DFT results

1. amorphous SiO2 with a methylated surface, used as a model of SiOCH, having 2.8 Si-CH3 and 1.4 OH per square nanometer, reaction OH* + imidazole → N2C3H3* + H2O, lateral cell area 1.45 nm², under 10 Pa of gas: transition-state theory on HSE06-D3(BJ)//r²SCAN+rVV10 (remark: r2SCAN+rVV10 missed its lab check on sticking probabilities; one patch of a glass that a learned potential made; the slab may have a lower form) Arrhenius activation energy of the reaction from the adsorbed state (250 °C) 2.38 eV, log10 of the rate constant of the reaction from the adsorbed state in s⁻¹ (250 °C) -10.0, log10 of the reverse rate constant in s⁻¹ (250 °C) -2.1, log10 of the reaction probability per collision (250 °C) -17.5